| crystal | space group | case | functional | remark | result |
|---|---|---|---|---|---|
| tetragonal Mn2B | No. 140 | - | hybrid DFT (HSE06) | - | N(E) within ~0.2 eV of E_F 0.459 states/eV per atom |
| TiAlTa2C4 | P2/m | - | hybrid DFT (HSE06) | - | N(E) within ~0.2 eV of E_F 0.155 states/eV per atom |
| tetragonal Ta3Ga2 | No. 127 | - | DFT (LDA) | - | N(E) within ~0.2 eV of E_F 0.319 states/eV per atom |
| tetragonal Co4PtAl5 | No. 123 | [110]–[001] shear strain: +1.12% | MS2 | - | N(E) within ~0.2 eV of E_F 0.253 states/eV per atom |
| tetragonal TiRu4Zn2Ge | No. 123 | - | r2SCAN-L | - | N(E) within ~0.2 eV of E_F 0.919 states/eV per atom |
| NbAu | P4/nmm | - | MS-B86bl | - | N(E) within ~0.2 eV of E_F 0.820 states/eV per atom; average band velocity magnitude at E_F 4.983 10⁵ m/s |
| SnGe | Pmna | +2% uniaxial strain along [010], other dimensions held | BLYP | - | N(E) within ~0.2 eV of E_F 0.104 states/eV per atom |
| tetragonal MgHf2Ti | No. 123 | - | mBEEF | - | N(E) within ~0.2 eV of E_F 0.853 states/eV per atom; average band velocity magnitude at E_F 2.812 10⁵ m/s |
| tetragonal LaAgZnAl2 | No. 119 | - | DFT (r2SCAN) | - | N(E) within ~0.2 eV of E_F 0.383 states/eV per atom; Drude plasma energy ħω_p averaged over directions 5.377 eV; intraband plasma frequency ω_p (E ∥ ab) 5.131 eV; ω_p ∥ c 5.838 eV; directionally averaged resistivity–mean free path product 13.84 10⁻¹⁶ Ω m²; bulk resistivity × MFP, basal plane 15.29 10⁻¹⁶ Ω m² |
| tetragonal HgTaPd | No. 129 | in the HgHfPd lattice | DFT (r2SCAN) | - | N(E) within ~0.2 eV of E_F 0.719 states/eV per atom |
| orthorhombic W5Ag | No. 65 | +2% (001) biaxial strain, out-of-plane dimension fixed | hybrid DFT (HSE06) | - | N(E) within ~0.2 eV of E_F 0.605 states/eV per atom; strain-induced change in total energy 24.96 meV atom⁻¹; mean in-plane normal stress in the tension-positive convention 11.74 GPa |
| anti-CdI2-type Ti2O | No. 164 | - | DFT (r2SCAN) | - | N(E) within ~0.2 eV of E_F 0.324 states/eV per atom; average band velocity magnitude at E_F 4.236 10⁵ m/s |
| K2MoBr6 | R-3 | - | r2SCAN+rVV10 | - | N(E) within ~0.2 eV of E_F 0.556 states/eV per atom; spin polarization P close to the Fermi level 100 %; maximum local spin moment 1.702 Bohr magnetons |
| cubic TiCo7 | No. 225 | - | PBEsol+SOC | doubtful | N(E) within ~0.2 eV of E_F 1.273 states/eV per atom; maximum local spin moment 1.656 Bohr magnetons; largest magnitude of the atomic orbital moment μ_L 0.076 Bohr magnetons |
| monoclinic InGa2AlN2As2 | No. 6 | pressurized to 2 GPa | DFT (LDA) | - | N(E) within ~0.2 eV of E_F 0.169 states/eV per atom |
| rhombohedral Cs | No. 166 | - | HISS | - | N(E) within ~0.2 eV of E_F 1.103 states/eV per atom; average band velocity magnitude at E_F 6.219 10⁵ m/s |
| orthorhombic Mn5Si | No. 65 | - | WC | - | N(E) within ~0.2 eV of E_F 1.209 states/eV per atom; spin polarization P close to the Fermi level 39.69 %; maximum local spin moment 2.103 Bohr magnetons |
| HfZrCoNi | Amm2 | - | hybrid DFT (HSE06) | - | N(E) within ~0.2 eV of E_F 0.618 states/eV per atom; average band velocity magnitude at E_F 3.522 10⁵ m/s |
| SrPtAs | P-6m2 | - | BLYP | - | N(E) within ~0.2 eV of E_F 0.493 states/eV per atom; average band velocity magnitude at E_F 5.893 10⁵ m/s |
| tetragonal Y2CuSn | No. 123 | in the Y2AgSn lattice | hybrid DFT (HSE06) | - | N(E) within ~0.2 eV of E_F 0.728 states/eV per atom; average band velocity magnitude at E_F 3.463 10⁵ m/s |
| orthorhombic BaCaCuAg | No. 38 | in the BaCaAuAg lattice | r2SCAN+SOC | - | N(E) within ~0.2 eV of E_F 0.623 states/eV per atom; average band velocity magnitude at E_F 4.493 10⁵ m/s |
| rhombohedral Ga4AlN2As3 | No. 160 | (0001) plane strained biaxially by -0.5% | optB86b-vdW | - | N(E) within ~0.2 eV of E_F 0.112 states/eV per atom |
| La2Mn2O3S2 | I4/mmm | - | DFT-PBEsol | not the ground state | N(E) within ~0.2 eV of E_F 0.399 states/eV per atom; spin polarization P close to the Fermi level -26.50 %; modulus of rigidity (Hill average) 29.22 GPa; E_Hill 78.09 GPa; single-crystal elastic constant C11 164.3 GPa; single-crystal elastic constant C12 57.98 GPa |
| tetragonal IrNiGe4 | No. 123 | - | optB88-vdW | - | N(E) within ~0.2 eV of E_F 0.361 states/eV per atom |